DFT-HSE06 gives an As dangling bond (backed by two Ga) near the interface of Al2O3 on As-terminated GaAs(001) (0.7 Å into the GaAs from interface 1, the upper As-terminated (001) face of GaAs against Al2O3, total charge +1, reaction: As-H + H in a bond of the channel → bare As + H2) (remark: one path at one site in one model; the bonds that change differ from those named; an end point may not be fully relaxed; not checked against measurements) a product-state energy referenced to the neutral dangling bond alone, gaseous H2 and a hole at the valence band edge of GaAs of -0.92 eV. r²SCAN+rVV10//rev-vdW-DF2 gives the reaction Ir(MeCp)(chd)* + O* → Ir(cyclo[CH2CHCHCHCHCH])(MeCp)* + OH* on Ir(111) (chd: 1,3-cyclohexadiene) (remark: the same calculation in rev-vdW-DF2 missed its lab check) an activation energy E_a (reference: reactants adsorbed separately) of 1.52 eV.